1. pristine rutile SnO2(110), F atom (in F5Mo; bonded to Mo; F-Mo 1.85 Å) of reacted MoF6 (split into F5Mo (on O and Sn) and F (on Sn)), coverage 0.78 per nm²: HSE06 ΔSCF on r2SCAN+rVV10 geometries (remark: its lab check passed, but had no case like this; other products may be lower; less sure, as electrons probably drifted into a level that the hole pulls down) F 1s binding energy (referenced to the vacuum level of the adsorbate-free surface, calibrated to one measured line) 691.41 eV
2. Si0.5Ge0.5(100) with all dimers as OH–Si–Ge–H, alternating in orientation along the row, F atom (in F4S, which has no bond to the surface; bonded to S; one of 2 alike) of reacted SF6 (split into F4S (with no bond to the surface) and 2 × F (on Si)), coverage 0.82 per nm²: r2SCAN ΔSCF on r2SCAN+rVV10 geometries (remark: its lab check passed, but had no case like this; one random arrangement of the alloy; other products may be lower; less sure, as electrons probably drifted into a level that the hole pulls down) F 1s binding energy (referenced to the vacuum level of the adsorbate-free surface, calibrated to one measured line) 692.86 eV
3. a-HfO2 with F coverage of 6.7 nm⁻², surface F atom (bonded to Hf; accepting an H bond from O; 1.6 Å below the adsorbate-free surface's top heavy atom) beside intact adsorbed EtOH, coverage 0.84 per nm²: HSE06 ΔSCF on r2SCAN+rVV10 geometries (remark: its lab check passed, but had no case like this; one small patch, and a learned potential made the glass; the surface is metastable, as it has a lower form; a bond of the surface opens) F 1s binding energy (referenced to the vacuum level of the adsorbate-free surface, calibrated to one measured line) 690.79 eV
4. bare C54-TiSi2(001), F atom (in CF; bonded to C) of reacted CF2 (split into CF (on Si and Ti) and F (on Ti)), coverage 0.64 per nm²: r2SCAN ΔSCF on r2SCAN+rVV10 geometries (remark: its lab check passed, but had no case like this; the thin slab distorts; the surface is metastable, as it has a lower form; other products may be lower) binding energy of the F 1s photoemission line (zero at the Fermi level, calibrated using one measured line) 685.46 eV
5. AlN(10-10), with one NH2 on each top Al and one H on each top N, F atom (in F5W; bonded to W; accepting 2 H bonds from N; one of 4 alike) of reacted WF6 (split into F5H2NW (with NH2 from the slab, on N) and F (on Al)), coverage 1.08 per nm²: PBEsol ΔSCF on r2SCAN+rVV10 geometries (remark: its lab check passed, but had no case like this; other products may be lower) F 1s binding energy (referenced to the vacuum level of the adsorbate-free surface, calibrated to one measured line) 689.17 eV
6. SiO2 on the polar faces of 4H-SiC, added F atom (bonded to 1 Si at 1.60 Å; 1.1 Å into the amorphous SiO2 from the interface at the Si face (0001) of 4H-SiC) at an O vacancy with added F (charge 0; spin moment 1 μB; 1.0 Å into the amorphous SiO2 from the interface at the Si face (0001) of 4H-SiC) in a stack: PBEsol ΔSCF on HSE06 geometries (remark: atoms' shifts narrowly missed their lab check; one small model of the interface; the mean of any spin-split line) F 1s CEBE (zero at EV of 4H-SiC, scale calibrated to one measured line) 686.02 eV
7. amorphous SiO2 on amorphous InGaZnO4, added F atom (bonded to 1 Ga at 1.97 Å, 1 Zn at 2.14 Å and 1 In at 2.21 Å; 3.0 Å into the amorphous InGaZnO4 from the interface) at an O vacancy with added H and F (charge +2; 2.9 Å into the amorphous InGaZnO4 from the interface) in a stack: HSE06 ΔSCF (remark: atoms' shifts narrowly missed their lab check; one small model of the interface; includes a wider rearrangement of the stack) F 1s BE vs. amorphous InGaZnO4 VBM (calibrated to one measured line) 683.20 eV
8. (101) face of alpha-cristobalite (SiO2) bearing 4.9 fluorine atoms per square nanometer, surface F atom (bonded to Zr of the adsorbate; 0.7 Å above the adsorbate-free surface's top heavy atom) beside reacted ZrCp(NMe2)3 (split into C9H17FN2Zr (with F from the slab, with no bond to the surface) and C2H6N (on Si)), coverage 0.61 per nm²: PBEsol ΔSCF on r2SCAN+rVV10 geometries (remark: its lab check passed, but had no case like this; other products may be lower) F 1s binding energy (referenced to the vacuum level of the adsorbate-free surface, calibrated to one measured line) 689.75 eV
9. hydroxylated (-111) surface of monoclinic ZrO2 with 4.5 bridging OH groups per nm², F atom (bonded to Xe, and to Zr of the surface) of intact adsorbed XeF2, coverage 0.75 per nm²: HSE06 ΔSCF on r2SCAN+rVV10 geometries (remark: its lab check passed, but had no case like this; at best metastable, as a reacted form is lower; less sure, as electrons probably drifted into a level that the hole pulls down) F 1s binding energy (referenced to the vacuum level of the adsorbate-free surface, calibrated to one measured line) 689.97 eV
10. uncovered (110) face of tungsten, F atom (bonded to C; one of 3 alike) of intact adsorbed hexafluorobutadiene, coverage 0.88 per nm²: r2SCAN ΔSCF on r2SCAN+rVV10 geometries (remark: its lab check passed, but had no case like this; at best metastable, as a reacted form is lower) binding energy of the F 1s photoemission line (zero at the Fermi level, calibrated using one measured line) 685.88 eV
11. uncovered (111) face of platinum, F atom (in F5Mo; bonded to Mo; one of 5 alike) of the adsorbed product of the step MoF6 → MoF5* + F*, coverage 0.94 per nm²: PBEsol ΔSCF on r2SCAN+rVV10 geometries (remark: its lab check passed, but had no case like this; the program warned about the relaxation's electronic state; the product may have lower forms; a charge-transfer final state, so the main line may lie higher) binding energy of the F 1s photoemission line (zero at the Fermi level, calibrated using one measured line) 683.32 eV
12. bare α-Al2O3(0001), F atom (bonded to S; F-S 1.54 Å) of intact adsorbed SF4, coverage 0.73 per nm²: PBEsol ΔSCF on r2SCAN+rVV10 geometries (remark: its lab check passed, but had no case like this; partly dissociated, with a bond stretched by over 18%; at best metastable, as a reacted form is lower; less sure, as electrons probably drifted into a level that the hole pulls down) F 1s binding energy (referenced to the vacuum level of the adsorbate-free surface, calibrated to one measured line) 693.62 eV
13. clean InP(110), F atom (in F3S, which has no bond to the surface; bonded to S; F-S 1.53 Å) of reacted SF6 (split into F3S (with no bond to the surface), 2 × F (on In) and F (on P)), coverage 0.68 per nm²: PBEsol ΔSCF on r2SCAN+rVV10 geometries (remark: its lab check passed, but had no case like this; other products may be lower; less sure, as electrons probably drifted into a level that the hole pulls down; a charge-transfer final state, so the main line may lie higher) F 1s binding energy (referenced to the vacuum level of the adsorbate-free surface, calibrated to one measured line) 693.03 eV
14. pristine β-Si3N4(0001), F atom (bonded to Si of the surface; F-surface Si 1.58 Å) of reacted SF6 (split into F2S (on N) and 4 × F (on Si)), coverage 0.67 per nm²: r2SCAN ΔSCF on r2SCAN+rVV10 geometries (remark: its lab check passed, but had no case like this; the surface is metastable, as it has a lower form; other products may be lower) F 1s binding energy (referenced to the vacuum level of the adsorbate-free surface, calibrated to one measured line) 691.26 eV